DFT results

Formula  Symmetry  Functional  Result  lab value
MgZr$_{2}$H$_{6}$  R$\bar{3}$m  DFT (r2SCAN)  enthalpy of formation -0.53 eV per atom  -
Li$_{2}$RhAg  Fm$\bar{3}$m  DFT (r2SCAN)  ρ 7.02 g cm⁻³; ΔE vs. competing phases 123 meV per atom; atomisation energy per atom 2.92 eV per atom; DOS at E$_{F}$ 0.43 per eV per atom  -
CsVF$_{4}$  P4/mmm  r²SCAN+U  enthalpy of formation -3.22 eV per atom  -
Na$_{5}$HoTe$_{4}$  Pmmn  DFT-PBE  enthalpy of formation -1.02 eV per atom  -
Sc$_{2}$V$_{5}$O$_{8}$  P2  r²SCAN+U  computed min. direct gap 1.88 eV  -
Zn$_{4}$Te$_{3}$S  P$\bar{4}$3m  r²SCAN+rVV10  lowest zone-center optical phonon frequency 60 1/cm; highest zone-centre phonon wavenumber with the longitudinal-optical (LO) correction 282 1/cm  -
Be  Pnma  DFT (r2SCAN)  ρ 1.87 g cm⁻³; ΔE vs. competing phases 56 meV per atom; atomisation energy per atom 3.74 eV per atom; DOS at E$_{F}$ 0.08 per eV per atom  Be (P63/mmc): density 1.84 g/cm³ (wire), cohesive energy 3.36 eV per atom (heat of atomization)
B2 ScMg  -  DFT (r2SCAN)  ρ 2.47 g cm⁻³; ΔE vs. competing phases -14 meV per atom; atomisation energy per atom 2.91 eV per atom; DOS at E$_{F}$ 1.02 per eV per atom  -
EuCO$_{3}$  R3m  r²SCAN+rVV10  net magnetization 1.40 μ_B/atom  -
TlLuZnTe$_{3}$  Cmcm  r²SCAN+rVV10  net magnetization 0.00 μ_B/atom  -
AgCuF3  Pnma  DFT-PBE  ρ 5.57 g cm⁻³; ΔE vs. competing phases -14 meV per atom; atomisation energy per atom 3.20 eV per atom  -
CuNbN$_{2}$  R$\bar{3}$m  DFT (r2SCAN)  enthalpy of formation -0.58 eV per atom  -
NbTc$_{3}$  Fm$\bar{3}$m  DFT (r2SCAN)  atomic volume 15.2 Å³/atom  -
LaBiMn$_{2}$O$_{6}$  Pmn2$_{1}$  DFT-PBE  net magnetization 0.80 μ_B/atom  -
Li$_{9}$Rh$_{4}$Cd$_{2}$In$_{5}$  Pmm2  r²SCAN+rVV10  ρ 6.47 g cm⁻³; atomisation energy per atom 2.99 eV per atom; DOS at E$_{F}$ 0.375 per eV per atom  -
AlAcCl$_{6}$  P2$_{1}$/m  r²SCAN+rVV10  atomic volume 32.0 Å³/atom  -